Simulation summary

Cu2MgSiTe3Se in Cm, monoclinic was studied in HSE06 hybrid DFT, where its calculated least direct gap equals 1.64 eV and its calculated band gap with spin-orbit coupling equals 1.43 eV.
Within r2SCAN+rVV10, PbAlIO6 in P312, trigonal is found to have a volume of 13.3 Å³ per atom.
Sc2In4O9 in P-3c1 was studied in r2SCANh, where its calculated least direct gap equals 4.06 eV, its density equals 6.23 g/cm³ and its energy above competing phases equals 40 meV/atom.
Within r2SCAN, quasi-harmonic to first order, Nd3Te4 (neodymium telluride) in I-43d, cubic is found to have a mean linear thermal expansion at 300 K by r2SCAN of 22.6 10⁻⁶/K, a mean Grüneisen parameter at 300 K by r2SCAN of 2.782 and a thermal pressure coefficient at 300 K by r2SCAN of 3.68 MPa/K.